Calculated properties

single Co adatom on α-cristobalite SiO2(101) with 4.9 Si-CH3 per nm², without surface reaction | r2SCAN+rVV10 (remark: this method missed its lab check; rests on an intact structure that is metastable against reacting with the surface) | adatom binding energy E_b, free-atom reference (positive = bound) 0.54 eV
Ru(0001) (clean surface), reaction Hf(NMe2)4 → C8H23HfN4* + H* (by C-H scission; Hf(NMe2)4 = tetrakis(dimethylamido)hafnium) at a full inhibitor layer of diethyl sulfide (bound by Et2S → C2H5S* + C2H5*; 2.5 per nm²), A = 1.57 nm², P = 10 Pa | transition-state theory on rev-vdW-DF2//r2SCAN+rVV10 (remark: not checked against measurements; the inhibitors move aside, over an unknown barrier; with estimated vibrations) | Arrhenius activation energy of the reaction from the adsorbed state at 250 °C 1.06 eV | log10 of the rate constant from the adsorbed state in s⁻¹ at 250 °C -1.6 | log10 of the reverse rate constant in s⁻¹ at 250 °C 7.3 | lg of the reactive collision probability at the surface at 250 °C -14.7
hydroxylated m-HfO₂(1̄11) surface (OH coverage: 2.3 nm⁻² terminal, 2.3 nm⁻² bridging), band of the skeletal bend at C bonded to C and two O (mixed with the skeletal bend at Hf bonded to seven O; symmetric C-F stretch of CF bonded to C and two F; the higher in wavenumber of 2 such; one mode per cell) at the reacting site after the step OH* + CF3COOH → O2CCF3* + H2O, 1.3 nm² supercell | DFT (PBEsol) (remark: not checked against measurements; the product may have lower forms) | absolute IR intensity A per cell (E-field perpendicular to the surface) 13 km/mol
O-site N dopant in low-density a-InGaZnO₄ (4.75 g/cc), O site originally coordinated by two Ga at 1.86 and 1.89 Å and one In at 2.23 Å | HSE06 hybrid DFT (remark: a learned potential made the glass; not checked against measurements, and a related check on crystals missed; a single hole may be bound too weakly; one site in one model; includes a lasting rearrangement of the glass) | effective Hubbard correlation energy U of the defect -0.60 eV
Lu/Ta co-substituted Pca2₁ HfO₂ (Lu on 6.25% of cation sites, Ta on 6.25% of cation sites), cell and ions relaxed to zero stress, single Hf₂₈Lu₂Ta₂O₆₄ SQS cell, single-domain state, 1 along the long axis, 3 along P measured from the fluorite phase | r2SCAN meta-GGA (remark: not checked against measurements) | elastic stiffness C44 95 GPa | elastic stiffness C55 91 GPa | elastic stiffness C66 133 GPa
H₂Se adsorbed on H-terminated Si(111), with one H on each top Si atom, molecularly adsorbed at 0.87 per nm² | ωB97M-V//r2SCAN+rVV10 (remark: not checked against measurements) | adsorption energy, defined as E(adsorbate/surface) − E(surface) − E(free adsorbate) -0.15 eV
the reaction CHCHCHCC* → CCHCHCC* + H* on Mo(111) | rev-vdW-DF2 (remark: not checked against measurements) | ΔE_rxn (species adsorbed separately) -0.03 eV
a-Si₃N₄ slab terminated by NH₂ (4.3 nm⁻²) and NH (4.3 nm⁻²), reaction Mo(cht)(CO)3 → Mo(cht)(CO)2* + CO (Mo(cht)(CO)3 = tricarbonyl(cycloheptatriene)molybdenum) at a full inhibitor layer of acetylacetone (enol) (bound by Hacac + NH2* → C5H7O2* + NH3; 3.4 per nm²), less one molecule per cell,, A = 1.16 nm², P = 10 Pa | transition-state theory on HSE06-D3(BJ)//r2SCAN+rVV10 (remark: not checked against measurements; from a constrained structure, not a true saddle; its edge-sharing tetrahedra may be unusually reactive; one patch of a glass that a learned potential made; the slab has a lower form; with estimated vibrations) | log10 of the rate constant from the adsorbed state in s⁻¹ at 250 °C -17.4
aqueous-phase ligand substitution step [Hf(OH)₆]²⁻ + H⁺ + Cl⁻ ⇄ [HfCl(OH)₅]²⁻ + H₂O | r2SCAN-D4/SMD//B3LYP-D4 with 12 explicit outer waters (remark: not checked against measurements, and ωB97M-V/SMD's mean absolute error on binding constants is 1.8 log units; a structure keeps a stray imaginary mode) | logarithm of the equilibrium constant (log_10 K) at 25 °C 3.9
OH-terminated amorphous Al₂O₃ (7.2 OH nm⁻²), reaction HBpin → B(pin)* + H* (HBpin = pinacolborane), 1.11 nm² surface unit cell | rev-vdW-DF2//r2SCAN+rVV10 (remark: r2SCAN+rVV10 missed its lab check on barriers; includes a surface proton's move; one patch of a glass that a learned potential made; the slab has a lower form) | activation barrier from the adsorbed state 0.75 eV
TiN(111) + 1 ML O (next-layer N sites) + 1/3 ML H (on O), reaction O-H* + MoCp2H2 → O-MoH2(C5H5)* + CpH (MoCp2H2 = bis(cyclopentadienyl)dihydridomolybdenum), A = 0.93 nm², P = 10 Pa | transition-state theory on rev-vdW-DF2//r2SCAN+rVV10 (remark: this method missed its lab check on sticking probabilities; a higher saddle may lie on the way; a lower path may exist; with estimated vibrations) | log10 of the rate constant from the adsorbed state in s⁻¹ at 250 °C -10.3